orthorhombic Rb₂VIBr₅ [No. 44]
functional: r2SCAN+U+rVV10
magnetic moment on the vanadium atom: 1.11 Bohr magnetons
magnetic moment on the iodine atom: -0.04 Bohr magnetons

rhombohedral Cd₂FePuO₆ [No. 148]
functional: r2SCAN+U
magnetic moment on the iron atom: 4.00 Bohr magnetons
magnetic moment on the plutonium atom: 2.95 Bohr magnetons
magnetic moment on the oxygen atom: 0.04 Bohr magnetons

cubic Cs₂NaCaF₆ [No. 225]
functional: DFT-r2SCAN
magnetic moment on the fluorine atom: 0.16 Bohr magnetons

B-site ordered inverse spinel NiFe₂O₄ [No. 91]
functional: r2SCAN+U
magnetic moment on the nickel atom: 1.65 Bohr magnetons
measured: NiFe2O4 (inverse spinel, Fd-3m): ordered moment = 2.22 μB (for Ni, octahedral B site, neutron diffraction)

orthorhombic FeNi₁₄Rh [No. 38]
functional: DFT-r2SCAN
magnetic moment on the iron atom: 3.15 Bohr magnetons
magnetic moment on the rhodium atom: 0.73 Bohr magnetons

cubic Ni₈RhSe₈ [No. 225]
functional: DFT-r2SCAN
magnetic moment on the nickel atom: 0.23 Bohr magnetons
magnetic moment on the rhodium atom: 0.18 Bohr magnetons

Ti2Ni5Rh [Pbam]
functional: DFT-r2SCAN
magnetic moment on the titanium atom: -0.08 Bohr magnetons
magnetic moment on the rhodium atom: 0.09 Bohr magnetons

Y12Ni6Pb [Im-3]
functional: DFT-r2SCAN
magnetic moment on the nickel atom: 0.09 Bohr magnetons